According to DFT (r2SCAN), Y3AuGa3 in C2/m has a width of the hyperbolic frequency range of 0.00 eV and a mean interband ε″ (800–2500 nm) of 35. At the DFT (r2SCAN) level, La2Ga3Al3 in P-6m2 shows a width of the hyperbolic frequency range of 0.00 eV and a mean interband ε″ (800–2500 nm) of 37. According to DFT (r2SCAN), Sr2NiSbN in P4/mmm has a width of the hyperbolic frequency range of 2.23 eV and a mean interband ε″ (800–2500 nm) of 3.7. At the DFT (r2SCAN) level, SrNiRhGe$_{2}$ in P4/nmm, #129 shows a width of the hyperbolic frequency range of 0.00 eV and a mean interband ε″ (800–2500 nm) of 38.